Simulation summary

## Sr2AsCl in R-3m, +3% biaxial strain in the (0001) plane, other dimensions held
DFT-PBEsol results
energy relative to the unstrained cell: 13.61 meV/atom
mean in-plane stress, positive in tension: 2.273 GPa